Simulation summary

With r²SCAN, we obtain for LiCoPd2Be14 (space group P3m1) a density of 4.25 g/cm³, an energy above competing phases of 15 meV/atom, a cohesive energy of 4.01 eV/atom and a states at Fermi level of 0.21 per eV per atom. With r²SCAN, we obtain for MgGa6Al5Nb3O24 (space group Cm) (remark: without LO-TO splitting) a highest zone-center phonon frequency of 862 cm-1.